DFT results

We ran DFT (r2SCAN) on Dy2Se3 [Pnma] and found that its electron effective mass along the b axis is 0.35 m₀, its electron effective mass along the c axis is 0.45 m₀ and its electron effective mass along a is 0.52 m₀. When O6 Ta2 Ti1 [P4₂/mnm, no. 136] is calculated with r2SCAN+U, the effective mass of conduction electrons within the a–b plane is 4.8 m₀ and the electron effective mass along the c axis is 1.3 m₀. We ran r2SCAN+rVV10 on Na2CaCuBr5 [Cmc21] and found that its electron effective mass along the c axis is 0.31 m₀, its electron effective mass along a is 0.31 m₀ and its electron effective mass along the b axis is 0.34 m₀. We ran r2SCAN+U on Ca1 F6 Sn1 V1 [P3̄1c, no. 163] and found that its effective mass of conduction electrons within the a–b plane is 0.99 m₀ and its electron effective mass along the c axis is 0.70 m₀. We ran r2SCAN+rVV10 on C₅H₅Br₃GaN [P2₁/c, no. 14] and found that its effective mass of electrons at an angle of 6° to the crystallographic a axis is 8.5 m₀, its electron effective mass along the b axis is 23 m₀ and its electron effective mass me* at 6° from the (001) normal is 29 m₀. We ran DFT (r2SCAN) on Ge1 Na2 O1 S2 [Cmc2₁, no. 36] and found that its electron effective mass along the c axis is 0.42 m₀, its electron effective mass along a is 0.42 m₀ and its electron effective mass along the b axis is 0.50 m₀. When C₂₀H₁₈CoN₆O₁₀ [P1̄, no. 2] is calculated with r2SCAN+rVV10, the effective mass of electrons at an angle of 14° to the crystallographic a axis is 4.2 m₀, the effective mass of electrons (14° from the normal to the a–c plane) is 24 m₀ and the electron effective mass perpendicular to the ab plane is 37 m₀. When Gd1 In1 Se2 [R3̄m, no. 166] is calculated with r2SCAN+rVV10, the effective mass of conduction electrons within the a–b plane is 0.76 m₀ and the electron effective mass along the c axis is 5.2 m₀. We ran DFT (r2SCAN) on La1 Li3 Sb2 [P3̄m1, no. 164] and found that its effective mass of conduction electrons within the a–b plane is 0.31 m₀ and its electron effective mass along the c axis is 0.43 m₀. When V2SiO4 [Pnma] is calculated with r2SCAN+U, the electron effective mass along the c axis is 0.50 m₀, the electron effective mass along the b axis is 0.51 m₀ and the electron effective mass along a is 0.52 m₀. We ran r2SCAN+rVV10 on C₂₂H₂₂Cl₂S₂ [P1̄, no. 2] and found that its electron effective mass me* (7° off the b-axis) is 1.8 m₀, its electron effective mass m* along a direction tilted 7° from the reciprocal axis a* is 4.5 m₀ and its electron effective mass me* at 5° from the (001) normal is 38 m₀. When C₁₄H₁₂BBrF₄O₂ [P1̄, no. 2] is calculated with r2SCAN+rVV10, the electron effective mass me* at 5° to [101̄] is 9.6 m₀ and the electron effective mass me* at 9° to [101] is 37 m₀. When Rb3TbHo2O6 [C2/m] is calculated with DFT (r2SCAN), the electron effective mass along the b axis is 0.56 m₀, the electron effective mass along a is 0.56 m₀ and the electron effective mass perpendicular to the ab plane is 0.64 m₀. When C₄H₂ClF₆N₃O [P1̄, no. 2] is calculated with r2SCAN+rVV10, the electron effective mass me* at 21° to [11̄1] is 2.8 m₀ and the electron effective mass me* at 30° to [111̄] is 4.5 m₀. When Ho1 I1 Na2 O6 [P2₁/c, no. 14] is calculated with DFT (r2SCAN), the electron effective mass me* at 3° from the (001) normal is 0.66 m₀, the electron effective mass along the b axis is 0.70 m₀ and the effective mass of electrons at an angle of 3° to the crystallographic a axis is 0.77 m₀. When KAgNiCl6 [P312] is calculated with r2SCAN+U+rVV10, the effective mass of conduction electrons within the a–b plane is 8.0 m₀.